DFT results

crystal, symmetry, theory, formation enthalpy [eV per atom]
In2Al3NP4, R3m, PBEsol, -0.33
VCrB2, Amm2, TM, -0.75
ordered Mg0.25Hg0.75Se0.25S0.25Te0.5, Cm, r²SCAN, -0.49
RhCu5, Cmmm, PBEsol, 0.03